When Fe2CoNi (Fm-3m, #225) (6 GPa) is calculated with rVV10, the density of states within about 0.2 eV of the Fermi level is 1.493 states/eV per atom, the mean Fermi velocity is 1.916 10⁵ m/s, the spin polarisation near the Fermi level is -80.24 % and the largest spin moment on one atom is 2.606 μB.

When CoCuAl4 (P4/mmm, #123) is calculated with DFT (LDA), the density of states within about 0.2 eV of the Fermi level is 0.509 states/eV per atom.

When Pt3Au (Pm-3m, #221) is calculated with PBEsol+SOC, the density of states within about 0.2 eV of the Fermi level is 0.981 states/eV per atom and the mean Fermi velocity is 3.882 10⁵ m/s.

When VNbCN (R3m) (-0.8% biaxial strain in the (0001) plane) is calculated with r2SCAN+rVV10, the density of states within about 0.2 eV of the Fermi level is 0.411 states/eV per atom and the mean Fermi velocity is 4.700 10⁵ m/s.

We ran DFT-r2SCAN on TiAlCu2 (P4mm) and found that its density of states within about 0.2 eV of the Fermi level is 0.580 states/eV per atom and its mean Fermi velocity is 3.919 10⁵ m/s.

When HfTiSi4 (Amm2, #38) (under uniaxial strain of -1.2% in the [100] direction) is calculated with DFT (LDA), the density of states within about 0.2 eV of the Fermi level is 0.233 states/eV per atom.

When rocksalt columbium carbide is calculated with rSCAN, the density of states within about 0.2 eV of the Fermi level is 0.361 states/eV per atom and the mean Fermi velocity is 8.279 10⁵ m/s.

When GaAlNAs (Pmm2, #25) is calculated with DFT-PBEsol, the density of states within about 0.2 eV of the Fermi level is 0.169 states/eV per atom and the mean Fermi velocity is 4.896 10⁵ m/s.

We ran DFT-PBE on Mn2Fe5Co (Amm2) and found that its density of states within about 0.2 eV of the Fermi level is 1.115 states/eV per atom, its spin polarisation near the Fermi level is 36.53 % and its largest spin moment on one atom is 2.182 μB.

We ran WC on WMoRu2Co4 (Amm2, #38) (+2% (001) biaxial strain) and found that its density of states within about 0.2 eV of the Fermi level is 0.847 states/eV per atom.

We ran DFT-r2SCAN on L12 YIn3 and found that its density of states within about 0.2 eV of the Fermi level is 0.421 states/eV per atom, its shear modulus (Hill average) is 28.79 GPa, its Young's modulus (Hill average) is 74.54 GPa, its elastic constant C11 is 98.13 GPa, its elastic constant C12 is 41.55 GPa and its elastic constant C44 is 29.13 GPa.

We ran WC on dicalcium germanide (Ca2Ge) (P63/mmc, #194) and found that its density of states within about 0.2 eV of the Fermi level is 0.088 states/eV per atom.